Crystal & Symmetry & Theory & Result \\
\hline
TlBa2F7 & P212121 & DFT (r2SCAN) & mass density 6.19 g cm⁻³; formation energy with respect to competing phases -28 meV per atom; cohesive energy 4.60 eV atom⁻¹ \\
Y2SnSb & R-3m & DFT (r2SCAN) & mass density 5.79 g cm⁻³; formation energy with respect to competing phases 115 meV per atom; cohesive energy 4.52 eV atom⁻¹; N(E$_{F}$) 0.48 per eV per atom \\
tetragonal Co$_{2}$FeMnS$_{4}$ & I$\bar{4}$ & DFT (r2SCAN) & mass density 3.92 g cm⁻³; formation energy with respect to competing phases 26 meV per atom; cohesive energy 4.29 eV atom⁻¹ \\
rhombohedral Cs$_{3}$In$_{5}$Ni$_{3}$ & R$\bar{3}$m & r2SCAN+rVV10 & mass density 4.45 g cm⁻³; cohesive energy 2.94 eV atom⁻¹ \\
tetragonal Br$_{2}$I$_{2}$K$_{2}$Mg & I4/mmm & DFT (r2SCAN) & mass density 3.43 g cm⁻³; formation energy with respect to competing phases 26 meV per atom; cohesive energy 2.91 eV atom⁻¹ \\
triclinic O$_{9}$Os$_{2}$Rb$_{2}$ & P$\bar{1}$ & DFT (r2SCAN) & mass density 5.19 g cm⁻³; formation energy with respect to competing phases -19 meV per atom; cohesive energy 4.62 eV atom⁻¹ \\
cubic Al$_{7}$Pd$_{16}$Zr$_{6}$ & Fm$\bar{3}$m & DFT (r2SCAN) & mass density 8.66 g cm⁻³; formation energy with respect to competing phases -11 meV per atom; cohesive energy 5.18 eV atom⁻¹; N(E$_{F}$) 0.52 per eV per atom \\
CuHgBeAlTe4 & I-4 & r2SCAN+rVV10 & mass density 6.13 g cm⁻³; formation energy with respect to competing phases 26 meV per atom; cohesive energy 3.14 eV atom⁻¹ \\
cubic C$_{3}$HfSc$_{3}$ & I4$_{1}$32 & DFT (LDA) & mass density 5.90 g cm⁻³; formation energy with respect to competing phases 45 meV per atom; N(E$_{F}$) 0.57 per eV per atom \\
tetragonal Al$_{5}$Cs$_{2}$Ge$_{2}$Ir$_{8}$Mg & I4/mmm & r2SCAN+rVV10 & mass density 10.87 g cm⁻³ \\
GeSi4H2 & P-3m1 & r2SCAN+D4 & mass density 2.47 g cm⁻³; formation energy with respect to competing phases 42 meV per atom \\
CuZn23O24 & Cmmm & r2SCANh & mass density 7.01 g cm⁻³; formation energy with respect to competing phases 105 meV per atom \\